compound	system	method	remark	density of states within about 0.2 eV of the Fermi level [states/eV per atom]
TiCo2Al	thin (100)-oriented layer, approximately 9 Å thick, indexed in the unit cell of the ordered structure	DFT (r2SCAN)	doubtful: the cells may be in different spin or electronic states, so their differences needn't come from the stated change	0.935